First-principles data

M05 run on sodium indium bismuth bromide Na2InBiBr6 (#146) finished: calculated band gap = 4.11 eV
PET-OMat-S (machine-learned potential) run on Ga3Y4BN8 (P3m1) (remark: without LO-TO splitting) finished: highest zone-center phonon = 1195 cm-1
PET-OMat-S (machine-learned potential) run on ordered GdNi4Sn0.5Ge0.5 (#71) finished: formation energy = -0.42 eV/atom
DFT-PBEsol run on intermetallic TaNiGa (#189) finished: formation energy = -0.36 eV/atom
PBEsol+DMFT run on CrIr3 (P63/mmc), +1.5% uniaxial strain along [0001] finished: calculated band gap = 0.00 eV
SG4 run on magnesium aluminum boride MgAl2B6 (#191) finished: bulk modulus = 185 GPa
DFT (r2SCAN) run on Mn2IrRh2PtAl2 (P-4m2), P-4m2 order with 100% unlike pairs finished: lattice constant a = 4.276 Å, lattice constant c = 6.055 Å, density = 11.36 g/cm³, mean distance to the nearest neighbour = 2.609 Å
r²SCAN+D3(BJ) run on C6HBr2N3O6 (#5) finished: lowest optical phonon at the zone centre (negative if imaginary) = 46.46 cm⁻¹
DFT-PBEsol run on intermetallic FeCo2Ni (#119), (001) biaxial strain, ε = +1.6% finished: lattice constant a = 3.548 Å, lattice constant c = 6.792 Å, density = 9.029 g/cm³, mean distance to the nearest neighbour = 2.456 Å, shortest distance from Ni to its first shell of neighbours = 2.456 Å, longest distance from Ni to its first shell of neighbours = 2.509 Å
DFT-PBEsol run on Li2MnGeSe4 (#121), parallel magnetic moments finished: magnetic moment = 0.62 μB/atom
HSE06+D3 run on γ-InSe (#160), +2% [1-100] uniaxial strain, lateral dimensions fixed finished: calculated smallest direct gap = 1.051 eV, energy relative to the unstrained cell = 2.446 meV/atom, uniaxial stress, positive in tension = 1.319 GPa [lab value: unstrained InSe (rhombohedral, R3m): smallest direct gap 1.35 eV]
HISS run on L12 Fe3Ga (Pm-3m), -0.75% uniaxial strain along [111] finished: calculated band gap = 0.00 eV